First-principles data

[r²SCAN+U+rVV10] ZrTiBr6 (space group #2): molecular-field ordering temperature = 196 K, Weiss temperature θW = -196 K, width of the magnon spectrum = 51 meV